Calculated properties

Crystal; System; Functional; Remark; Lower limit of log10 of the uptake rate on oxidized Ru over that on SiO₂ at 150 °C; Lower limit of log10 of the uptake rate on oxidized Ru over that on SiO₂ at 250 °C; Upper estimate of the log10 relative uptake rate, surface-oxidized Ru versus SiO₂, at 150 °C; Upper estimate of the log10 relative uptake rate, surface-oxidized Ru versus SiO₂, at 250 °C
disordered RuO2 layer on Ru(0001), with 3.8 OH per nm² (a model of ruthenium's native oxide) versus amorphous SiO2 with 4.1 OH per nm²; "initial uptake of tricarbonyl(trimethylenemethane)ruthenium after the inhibitor (dimethylamino)trimethylsilane (100 Pa; a full layer wherever it stays), precursor at 10 Pa"; transition-state theory on rev-vdW-DF2//r²SCAN+rVV10 (no better than guessing on published processes); "this method missed its lab check on sticking probabilities; first steps on ideal surfaces, not a film's selectivity; one patch of a glass that a learned potential made; the limits are for a further step that takes 1 s or no time; the reference surface relaxed to a lower form; the slab has a lower form; this approach missed its lab check on selectivity; uptake on SiO2 is rough; uptake on oxidised Ru is rough"; 8.6; 7.0; 13.8; 12.6